- thermal Ir ALD on Ir(100) with (EtCp)Ir(CHD) as the precursor and N2H4 as the co-reactant, doses: 10 Pa for 2 s then 100 Pa for 10 s, with 5 s purges, chd: 1,3-cyclohexadiene: a mean-field microkinetic model on rev-vdW-DF2 (worse than guessing on published processes) (remark: this model missed its lab check; the model has no sink for the precursor's carbon, so any that stays limits growth; self-limited growth) net Ir growth per cycle (400 °C) 1.3 atoms/nm²